Simulation summary

According to r2SCAN+rVV10, Ag2HgSnTe3S (Cm) has a compression modulus of 40 GPa.
At the r2SCAN+U level, Mo31PO48 (R3) shows a maximum local magnetic moment of 1.76 Bohr magnetons and a saturation magnetisation μ_0M_s of 0.04 T.